Crystal, System, Theory, Remark, Result
Si32P4O74 model of phosphosilicate glass with one phosphorus atom per eight silicon atoms, "reaction P-O + HF → P-F + H-O of one molecule with one P-O bond, at one 1.58 Å bond picked for a low transition state, with the attacked P bonded to 4 O, and the leaving O to 1 P and 1 Si at an angle of 137° to the bond", PBE0-D3(BJ) on r²SCAN+rVV10 geometries, the glass is a bond-switching model, "theoretical E_g(Γ) before the molecule arrives 7.93 eV; theoretical E_g(Γ) of the cell in the reactant complex 7.89 eV; theoretical band gap E_g of the simulation cell (Γ point, product) 7.97 eV"
gas-phase dissociation InMe3(NH3)⁻ (in loosely held pieces) → InMe2(NH3) + CH3⁻, -, ωB97M-V//ωB97X-D3(BJ), not checked against measurements; the ion is at best metastable; a dipole-bound anion wouldn't show in this basis, dissociation energy at 0 K 2.58 eV
reaction between adsorbed Pt(CH2CHCH2) and adsorbed H giving adsorbed Pt and adsorbed CH3CHCH2 on Si-terminated PtSi(011) (indexed with b < a < c), -, rev-vdW-DF2, this method puts whole depositions too far uphill, reaction energy for separately adsorbed reactants and products 0.38 eV
"magnesium- and vanadium-codoped wurtzite AlN, with 33.3% and 16.7% of cation sites occupied, respectively", "stress-free, one quasi-random Al24Mg16V8N48 cell", DFT (PBEsol), "the same calculation in r2SCAN+rVV10 missed its lab check; the gap is narrow, which makes responses unsure", "basal-plane high-frequency permittivity ε_∞,11, 3 ∥ c 6.50; high-frequency dielectric constant parallel to the c axis 7.11"
nitrided SiO2/Si(001), added Se atom (bonded to 2 Si at 2.22 Å with an angle of 105°; 2.1 Å into the amorphous SiO2 from the interface) at an N dangling bond (backed by two Si) with Se in place of the N (charge 0; 2.1 Å into the amorphous SiO2 from the interface) in a stack, r²SCAN ΔSCF on HSE06 geometries, atoms' shifts narrowly missed their lab check; one small model of the interface, "difference of the Se 3d binding energy from that of gaseous H2Se (the solid's counted from the valence band maximum of Si, and the gas's from the vacuum level) -7.96 eV"
Pt(111) slab with a SiCl adsorbate layer, 1.29 nm² cell, optB88-vdW//rev-vdW-DF2, the surface itself rearranges; at best metastable in rev-vdW-DF2, "average formation energy ΔE_form per adsorbed species at 8.6 adsorbates/nm², with gaseous SiH4, HCl and H2 as references -2.53 eV; average formation energy ΔE_form per adsorbed species at 9.3 adsorbates/nm², with gaseous SiH4, HCl and H2 as references -2.38 eV"
an extra Na atom in amorphous Si3N4, Fermi level at mid-gap, HSE06 on r²SCAN geometries, not checked against measurements; a learned potential made the glass; the guest binds to a flaw of the glass in some cells, thermodynamically stable charge state 1 e
otherwise hydrogen-covered (000-1) face of 4H-SiC with bilayer steps, "reaction SiCl2(g) → SiCl2* (addition to dangling bonds; one Si atom bonds to the bare site) at a bare Si atom at a step's edge, a neighbouring Si bears H, 2.62 nm² cell", ωB97M-V//r²SCAN+rVV10 with a CCSD(T) cluster correction, not checked against measurements, reaction energy relative to the separated reactants -1.84 eV
gas-phase dissociative electron attachment e⁻ + SnMe2(iPr) → SnMe2 + iPr⁻, -, r²SCAN-D4//ωB97X-D3(BJ), not checked against measurements, thermochemical onset at 0 K 1.67 eV
free pair of neutral oxygen and technetium atoms, "lowest electronic state found, classical scattering by the repulsive part of the potential, by centre-of-mass energy", scalar-relativistic MP2, not checked against measurements, MTCS at 100 eV 2.44 Å²; MTCS at 300 eV 1.55 Å²; MTCS at 1000 eV 0.802 Å²
surface reaction Ta(NH2)I3(ads) → Ta(HI)(NH)I2(ads) on N-terminated ε-TaN(10-11), -, RPBE//rev-vdW-DF2, this method puts whole depositions too far uphill, reaction energy for separately adsorbed reactants and products 1.50 eV
"hydrogen-terminated (100) surface of Si0.5Ge0.5 (2×1 reconstruction, one H per dimer atom)", "reaction Si-H* + ZnEt2 → Si-ZnEt* + C2H6 (ligand exchange on a hydrogen-ended surface), 1.22 nm² cell", r²SCAN+rVV10, one random arrangement of the alloy, transition-state interatomic distance of the H–C bond made in the reaction 1.60 Å; transition-state interatomic distance of the Zn–Si bond made in the reaction 2.63 Å; transition-state interatomic distance of the Si–H bond broken in the reaction 1.91 Å; transition-state interatomic distance of the Zn–C bond broken in the reaction 2.15 Å; lower bound on the magnitude of the imaginary frequency at the transition state 1198 1/cm
gas-phase abstraction Ir(MeCp)(chd) + NH2 → Ir(cyclo[C(CH2)CHCHCHCH])(chd) + NH3, "chd: 1,3-cyclohexadiene", PW6B95-D3(BJ)//ωB97X-D3(BJ), the same calculation in ωB97M-V missed its lab check on activation energies, enthalpy of the doublet transition state relative to the separated reactants at 298 K 14.8 kJ/mol
"HfO2 (amorphous, 6.7 surface OH per nm²)", "N atom (bonded to 3 C, and to Hf of the surface) of intact adsorbed NEt3, coverage 0.84 per nm²", PBEsol ΔSCF on r²SCAN+rVV10 geometries, "its lab check passed, but had no case like this; one small patch, and a learned potential made the glass", "N 1s BE (vs. E_vac of the adsorbate-free surface, one-point calibration to experiment) 403.98 eV"
free pair of neutral calcium and manganese atoms, lowest electronic state found, scalar-relativistic r²SCAN, -, E(HOMO) at a distance of 1.1 Å -4.12 eV; E(HOMO) at a distance of 1.2 Å -3.22 eV; E(HOMO) at a distance of 1.3 Å -2.61 eV; E(HOMO) at a distance of 1.4 Å -2.23 eV; E(HOMO) at a distance of 1.5 Å -3.02 eV; E(HOMO) at a distance of 1.6 Å -3.26 eV
the reaction Hf(NH2)Cl4* → Hf(NH2)Cl3* + Cl* on Hf/N-terminated HfN(100), -, harmonic transition-state theory on RPBE//rev-vdW-DF2, the program warned about an electronic state, base-10 logarithm of the forward reaction rate constant in s⁻¹ at 200 °C 5.1; base-10 logarithm of the forward reaction rate constant in s⁻¹ at 300 °C 6.4; base-10 logarithm of the forward reaction rate constant in s⁻¹ at 400 °C 7.4; log10 of the backward rate constant in site⁻¹ s⁻¹ at 300 °C and unit coverages 3.0
amorphous 5:1:3 indium-gallium-zinc oxide, "In atom (neighbours O at 2.07, 2.16, 2.19, 2.27 and 2.32 Å; nearest metal Zn at 2.94 Å; 1.99 Å from the defect) at an O vacancy (charge +1; the missing O was bonded to 4 In; nearest metals In at 2.0 Å, In at 2.0 Å, In at 2.3 Å, In at 3.6 Å and In at 3.7 Å)", LAK on r²SCAN geometries, a learned potential made the glass; it may ionize in a larger cell; this form is never the stable one in HSE06, s-orbital spin population in the atom's PAW sphere 0.041 electrons; l = 1 projected spin population in the atom's PAW augmentation sphere 0.033 electrons; d-orbital spin population in the atom's PAW sphere 0.006 electrons
short-circuited Mo(110)/Hf0.5Zr0.5O2(001)/Mo(110) capacitor with a polar Pca2_1 film, "8 cation planes thick, ordered alloy, bcc Mo strained to fit the film, abrupt single-domain model, polarization counted from cubic fluorite, with 1/2 O removed and 1/2 N added for each outermost cation at its top interface, polarized away from the top interface", RPBE on r²SCAN+rVV10 geometries, not checked against measurements; includes any change in the interface's reconstruction, "energy change from the stoichiometric interface (relative to O2 and N2 at 0 K, uncorrected) 2.11 eV per O replaced"
(010)-oriented YF3 surface, "reaction Y* + 3 F* + 2 Hhfac(g) → Y vacancy + YF(hfac)2(g) + 2 HF(g) at a top Y atom (originally bonded to 8 F), 1.66 nm² cell", RPBE//r²SCAN+rVV10, r2SCAN+rVV10 missed its lab check on which materials etch, overall reaction energy per atom removed 2.61 eV
reaction FeOCl2(g) → FeCl2(g) + O(g), -, r²SCAN-D4//ωB97X-D3(BJ), not checked against measurements, bond dissociation energy at 0 K 3.25 eV
clean Ru(0001) vs. amorphous SiO2 with 4.1 OH/nm², "initial uptake of bis(cyclopentadienyl)ruthenium after the inhibitor acetylacetone (enol) (100 Pa; a full layer wherever it stays), precursor at 10 Pa", transition-state theory on rev-vdW-DF2//r²SCAN+rVV10 (no better than guessing on published processes), "this method missed its lab check on sticking probabilities; first steps on ideal surfaces, not a film's selectivity; one patch of a glass that a learned potential made; the slab has a lower form; this approach missed its lab check on selectivity; uptake on Ru(0001) may be too high", log10 of the uptake rate ratio of Ru(0001) to SiO2 at 150 °C 6.2; log10 of the uptake rate ratio of Ru(0001) to SiO2 at 250 °C 4.1; log10 of the uptake rate ratio of Ru(0001) to SiO2 at 350 °C 2.7
"CaTiO3 (perovskite, 8 f.u.) with Ti-for-Ca substitution (×1) and Ca vacancy (×1)", "lowest arrangement found, stress-free, space group Pmm2, pseudocubic axes a ≤ b ≤ c", DFT (PBEsol), "not checked against measurements; the cell is polar, so this may be a frozen ferroelectric's response; includes local shifts around the defects", ionic polarization P_ion (nominal charges) 41.7 μC/cm²
RP Sr2ZrO4, "(001) film at +2% biaxial strain, space group P42/ncm, the ideal Ruddlesden-Popper cell's axes a ≤ b", DFT-LDA, the same calculation in r2SCAN+rVV10 missed its lab check; r2SCAN+rVV10 missed a lab check of how strain shifts anatase's soft mode, soft-mode wavenumber along a 170 1/cm; polar soft-mode frequency ω_SM along b 170 1/cm; soft-mode frequency along the c axis 172 1/cm; soft-mode fraction of the ionic dielectric constant along a 0.48; soft-mode dielectric strength normalised to the sum over all polar phonons (E ∥ b) 0.48; relative contribution of the soft mode to the lattice dielectric constant along c 0.34
gaseous MoO2(NMe2)2⁺, "doublet, cation of: bis(dimethylamido)dioxomolybdenum", ωB97X-D3(BJ), -, central atom–ligand distance d(Mo–O) 1.671 Å; minimum center–ligand bond length r(Mo–N) 1.907 Å; longest Mo–N distance from the central atom to a ligand 2.066 Å; angle N-Mo-N 103 °; narrowest N–Mo–O angle 107 °; maximum N–Mo–O valence angle 112 °